Calculated properties

| crystal | system | method | mean Hf bond length in the bulk-like region of a domain [angstrom] | average length of the bonds formed by Hf at the domain boundary [angstrom] | average Hf bond length in the activated state for wall propagation [angstrom] |
|---|---|---|---|---|---|
| 180° domain wall on (100) in polar orthorhombic (Pca21) HfO2 | tetragonal pattern retained, polar layers in registry, -1% biaxial strain perpendicular to the polar axis | r²SCAN+rVV10 | 2.134 | 2.128 | 2.137 |